## α-Al2O3 (space group R-3c), Ge_Al-Si_Al complex, charge -1, spin 1/2, about C3 symmetry, nucleus: O with 1 Si at 1.77 Å and 2 Al at 1.81 to 1.84 Å, 2.77 Å from the atom with the most spin, mean of 3 alike
HSE06 results
remark: this charge is never the stable one
smallest-magnitude principal value of the ¹⁷O hyperfine tensor: -23.9 MHz
¹⁷O principal hyperfine coupling constant (middle by magnitude): -23.9 MHz
oxygen-17 hyperfine interaction tensor eigenvalue farthest from zero: -36.0 MHz
A_iso^core(¹⁷O): 2.72 MHz

## a single In adatom at a B step (with a triangular microfacet) of Rh(111)
transition-state theory on PBEsol results
remark: the same calculation in r2SCAN+rVV10 missed its lab check on barriers
jump rate per path parallel to the step at its foot, 25 °C: 1.2e+06 s⁻¹
jump rate per path parallel to the step at its foot, 100 °C: 2.1e+07 s⁻¹
jump rate per path parallel to the step at its foot, 250 °C: 5.4e+08 s⁻¹
jump rate per path parallel to the step at its foot, 400 °C: 3.2e+09 s⁻¹

## diamond cubic Si, Te_Si-Te_Si complex, charge +1, spin 1/2, about C3v symmetry, nucleus: Si with 3 Si at 2.33 to 2.34 Å and 1 Te at 2.57 Å, with the most spin, mean of 3 alike
HSE06 results
remark: probably depends on the cell's size; the isotropic part lacks core polarization
isotropic part of the ²⁹Si hyperfine tensor: -11.4 MHz
anisotropic HF interaction constant b for ²⁹Si (defined by A∥ = a + 2b): -9.27 MHz

## the gas-phase oxidative addition PtCl2(CO)2 + Cl2 → PtCl4(CO)2
PW6B95-D3(BJ)//ωB97X-D3(BJ) results
remark: the same calculation in ωB97M-V missed its lab check on transition metals' reaction enthalpies; the path may end in a higher isomer of the product
molar reaction enthalpy Δ_rH at T = 298 K: -8.5 kJ/mol

## clean Au(111), ordered monolayer of the thiol C11H22S (R-SH → RS* + ½ H2, R = undec-10-enyl)
rev-vdW-DF2 results
remark: not checked against measurements; without the metal adatoms that real thiolates bind; without the herringbone reconstruction; a small difference, which magnifies errors
differential reaction energy per molecule from 3.92 to 4.58 molecules/nm² (negative = favorable): -1.4 eV
differential reaction energy per molecule from 4.58 to 5.49 molecules/nm² (negative = favorable): -0.5 eV

## reactant complex of the gas-phase insertion Pt(MeCp)(CH3)3 + SiHCl → Pt(SiHClCH3)(MeCp)(CH3)2, calculated as a singlet
PBE0-D3(BJ)//ωB97X-D3(BJ) results
remark: not checked against measurements
H − H(separated reactants) at 298 K: -36.6 kJ/mol

## bare m-ZrO2(-111) surface, ordered monolayer of the carboxylic acid C13H23F3O2 (R-COOH → RCOO* + H*, R = 12,12,12-trifluorododecyl, H* on a surface anion)
optB88-vdW on rev-vdW-DF2 geometries results
remark: this kind of calculation missed its lab check
optimal packing density in terms of energy per molecule, comparing 2.25 and 4.51: 2.25 molecules/nm²

## Nb2O5 in non-crystalline form, reaction Nb-O + HCl → Nb-Cl + H-O of one molecule with one Nb-O bond, one bond chosen for product stability, 1.87 Å long, coordination 5 O at the attacked Nb and 2 Nb at the leaving O, angle at that O 111°
r2SCAN+rVV10 results
remark: this method missed its lab check on reaction energies; a learned potential made the glass; other bonds change too; the search is unsure in glasses with a metal; the molecule splits at another bond first; the attacked bond doesn't fully break
Gibbs free energy of reaction at 25 °C with each gas at 1 bar: -0.42 eV
Gibbs free energy of reaction at 400 °C with each gas at 1 bar: 0.18 eV
Gibbs free energy of reaction at 900 °C with each gas at 1 bar: 0.94 eV

## free-standing (011) slab of polar orthorhombic (Pca21) Hf0.5Zr0.5O2 with 8 cation layers, 1×2 slab, polar along c, layer-by-layer Hf/Zr ordering, each 75 Å² cell carrying 1 added OH⁻ on its positive face and as many H⁺ on its negative face
PBEsol on r2SCAN+rVV10 geometries results
remark: not checked against measurements; includes the effect of the field from its faces' net charge; the bare film is only metastable
H2O adsorption energy per pair of charges placed on the faces, relative to the clean slab (negative if exothermic): -2.896 eV

## amorphous 2:1:3 indium-gallium-zinc oxide, Zn atom (bonded to 4 O and 1 H; to 4 O without the defect; 1.69 Å from the defect) at interstitial H (charge -1; as H on metal; nearest metals Zn at 1.7 Å, Zn at 1.7 Å, Zn at 2.6 Å, Zn at 2.7 Å and Zn at 3.0 Å)
r2SCAN results
remark: not checked against measurements; a learned potential made the glass; usually not the lowest form at this charge; includes a lasting rearrangement of the glass; without the cell's charged background, about 0.2 eV higher per unit of positive charge; with the core hole its sign may differ
Zn 1s binding energy shift in the initial-state approximation, relative to the Zn mean in the pristine film: 0.47 eV
initial-state chemical shift of the Zn 1s XPS binding energy from the same atom's defect-free value: 0.04 eV

## amorphous SiO2 surface at a coverage of 4.1 F atoms per nm², N atom (bonded to H, C and N) of intact adsorbed 1,2,4-triazole, surface concentration Γ = 0.69 nm⁻²
r2SCAN+rVV10 results
remark: one small patch, and a learned potential made the glass; the surface is metastable, as it has a lower form
length of the N–H bond: 1.01 Å
length of the N–C bond: 1.33 Å
nitrogen–nitrogen bond length: 1.35 Å
height z (z = 0 at the top heavy atom of the adsorbate-free surface): 1.4 Å

## amorphous 1:3:6 indium-gallium-zinc oxide, Zn atom (bonded to 4 O; to 5 O without the defect; 3.13 Å from the defect) at interstitial H (charge +1; as a hydroxyl; nearest metals Ga at 2.4 Å, Zn at 2.6 Å, Zn at 2.6 Å, Ga at 2.8 Å and Zn at 3.1 Å)
LAK on r2SCAN geometries results
remark: such values missed their lab check; a learned potential made the glass
C_Q(⁶⁷Zn): 15.4 MHz

## amorphous InZnO_x (In/Zn = 1/3), H atom (neighbours Zn at 1.66 Å (which has 3 O), In at 2.01 Å (3 O); nearest O at 2.53 and 2.56 Å) at an O vacancy holding one H (charge -1; as H on metal; the missing O was bonded to 1 In and 3 Zn; nearest metals In at 1.5 Å, Zn at 1.8 Å, Zn at 1.9 Å, Zn at 2.2 Å and In at 3.3 Å)
HSE06 on r2SCAN geometries results
remark: such values missed their lab check, which had only other elements; a learned potential made the glass; it may ionize in a larger cell; metals trap two of the electrons, and in HSE06 such forms are almost never as stable as charge +1
²H QCC (C_Q): 0.055 MHz
EFG tensor asymmetry: 0.27

## H:MgZnO2 (Pmc2₁) at [H] = 6.6×10²⁰ cm⁻³, i.e. 1.56% of the O sites, ordered alloy, periodic array of neutral dopants, site beside 2 Mg and 2 Zn, at the undoped r2SCAN lattice, site symmetry m, no spin-orbit coupling
LAK on r2SCAN geometries results
remark: not checked against measurements; another form is close in energy, and other methods may prefer it
Fermi energy measured from the bottom of the conduction band for rigid filling of the undoped host bands with as many electrons: 0.740 eV
rigid-band density of states at the Fermi level of the undoped host at the same electron concentration: 1.6e+21 per eV per cm³

## silicon dangling bond with three carbon back bonds near the interface between SiO2 and the polar surfaces of 4H-SiC, 0.8 Å into the 4H-SiC from interface 1, the Si face, (0001), of 4H-SiC against SiO2, total charge -1, reaction: Si-H → bare Si + H in a nearby bond
HSE06 results
remark: one path at one site in one model; more than one step, with one saddle converged; this method missed its lab check
energy of the transition state relative to the neutral passivated site alone and an electron at the conduction edge of 4H-SiC: 3.88 eV

## an O vacancy in amorphous Ga-Sn-Zn oxide (Ga:Sn:Zn = 1:2:4), mean over 3 sites with 1 Sn + 3 Zn around the O site
HSE06 results
remark: a learned potential made the glass; not checked against measurements; the RPA puts such levels lower in energy; some of its traps are shallow in r2SCAN, and may ionise in a larger cell
transition level (0/+2) below E_c: 0.18 eV
E_C − ε(+2/0) after any downhill hop in each charge state: 0.20 eV
E_c − E_t(+2/0), both charges kept at one site: 0.18 eV

## substitutional N on an O site near the amorphous Al2O3/amorphous In3GaZn2O8 interface, 0.1 Å into the amorphous In3GaZn2O8 from interface 1, at a site bonded to 1 Al + 1 Ga + 1 In, Fermi level at the VBM of amorphous In3GaZn2O8, against N2 molecules and O2 molecules
HISS results
remark: one site in one model; includes a wider rearrangement of the stack; an unsure charge correction; its depth differs with its charge; not checked against measurements
formation energy of the +3 charge state: -3.33 eV

## gas-phase conversion of NbCl5 to Nb(CH3S)Cl4 via protonolysis by CH3SH with release of HCl
PBE0-D3(BJ)//ωB97X-D3(BJ) results
remark: the same calculation in ωB97M-V missed its lab check on activation energies; the saddle lies below the separated products
ΔH‡(298 K) relative to separated reactants on the singlet surface: 0.5 kJ/mol

## amorphous In-Zn oxide (In:Zn = 2:1), O atom (bonded to 2 In and 2 Zn; 2.51 Å from the defect) at interstitial H (charge -1; as a hydroxyl; nearest metals Zn at 2.5 Å, Zn at 2.6 Å, Zn at 2.6 Å, In at 2.7 Å and In at 2.8 Å)
r2SCAN results
remark: not checked against measurements; a learned potential made the glass; it may ionize in a larger cell; metals trap two of the electrons, and in HSE06 such forms are almost never as stable as charge +1; without the cell's charged background, about 0.2 eV higher per unit of positive charge; with the core hole its sign may differ
O 1s binding energy shift in the initial-state approximation, relative to the O mean in the pristine film: 0.15 eV
initial-state chemical shift of the O 1s XPS binding energy from the same atom's defect-free value: -0.12 eV

## Si on Hf's site near the interface of Hf0.5Zr0.5O2/SiO2 on Si(001), 0.8 Å into the amorphous SiO2 from interface 2, the first interface of SiO2 with Hf0.5Zr0.5O2, at a site bonded to 5 O, Fermi level at the VBM of Si, against Si and hcp Hf
HISS results
remark: one site in one model; a hybrid's energy for a metal is a doubtful reference; not checked against measurements
formation energy of the -1 charge state: 5.32 eV
formation energy of the -2 charge state: 6.42 eV

## uncovered RuO2(110) surface, reaction Ti(NMe2)4 → Ti(NMe2)3* + NMe2* (dissociative adsorption), cell cross-section 1.18 nm² parallel to the surface
rev-vdW-DF2//r2SCAN+rVV10 results
remark: not checked against measurements; its electronic state is in doubt; other bonds change too; r2SCAN+rVV10's magnetism here may be an artefact
overall reaction energy, from the separated reactants to the product: -2.86 eV

## zinc-blende GaAs (space group F-43m), Sb_Ga defect, lowest formation energy configuration for each q
r2SCAN results
elastic dipole P at charge +2, Fermi level at the valence band maximum, with P_ij = P δ_ij (positive for expansion of the host): 7.7 eV

## the aqueous equilibrium [Ru(NO3)(H2O)5]⁺ + NO3⁻ ⇌ [Ru(NO3)2(H2O)4] + H2O, ligand, in any protonation state: nitrate
ωB97M-V/SMD//B3LYP-D4 with 12 explicit outer waters plus a DLPNO-CCSD(T) correction found without them results
remark: the same calculation in ωB97M-V/SMD missed its lab check; the method's mean absolute error on like measurements is 2.3 log units
log10 of the association constant at 25 °C: 0.1

## H-terminated GaN(0001) apart from the reaction site, reaction H2O(g) + Cl* → OH* + HCl(g) (exchange with a surface group; the molecule's H atom bonds to the surface group's Cl atom, and the rest of the molecule stays on the surface) at a surface Ga atom, 3/4 ML H, with an H-terminated Ga neighbour, 1.05 nm² supercell
HSE06-D3(BJ)//r2SCAN+rVV10 results
remark: not checked against measurements
adsorption energy before reaction (negative if bound): -1.56 eV
reaction energy ΔE, separated reactants → separated products: 0.96 eV